Calculated properties

- Bi₂PdO₅ in Pnma: DFT (r2SCAN) nearest-neighbour bond length d(Pd–O) 1.94 Å, nearest-neighbour bond length d(Bi–O) 2.11 Å
- Sr₂PtZn₃Ge₄ in P-4m2: DFT (r2SCAN) nearest-neighbour bond length d(Zn–Ge) 2.51 Å, nearest-neighbour bond length d(Pt–Ge) 2.56 Å, nearest-neighbour bond length d(Sr–Zn) 3.35 Å
- YBi₂Cu₂O₄Te₂ in I4/mmm: r²SCAN+rVV10 nearest-neighbour bond length d(Bi–O) 2.23 Å, nearest-neighbour bond length d(Y–O) 2.38 Å, nearest-neighbour bond length d(Cu–Te) 2.59 Å
- silver(I) fluorosulfate in P2₁: DFT (r2SCAN) nearest-neighbour bond length d(S–O) 1.44 Å, nearest-neighbour bond length d(S–F) 1.58 Å, nearest-neighbour bond length d(Ag–O) 2.40 Å
- Rb3TlMn2Br8 in P-3m1: r²SCAN+U+rVV10 nearest-neighbour bond length d(Mn–Br) 2.43 Å, nearest-neighbour bond length d(Tl–Br) 3.11 Å, nearest-neighbour bond length d(Rb–Br) 3.25 Å
- C₉H₁₈N₄O₆ in P1: r²SCAN+rVV10 nearest-neighbour bond length d(H–N) 1.01 Å, nearest-neighbour bond length d(H–O) 1.07 Å, nearest-neighbour bond length d(C–H) 1.09 Å, nearest-neighbour bond length d(C–O) 1.23 Å, nearest-neighbour bond length d(C–N) 1.33 Å
- La₂MnCdAs₂O₂ in P-4m2: DFT (r2SCAN) nearest-neighbour bond length d(La–O) 2.40 Å, nearest-neighbour bond length d(Cd–As) 2.66 Å, nearest-neighbour bond length d(Mn–As) 2.66 Å
- YFe2P2 in I4/mmm: DFT (r2SCAN) nearest-neighbour bond length d(Fe–P) 2.21 Å, nearest-neighbour bond length d(Y–P) 2.99 Å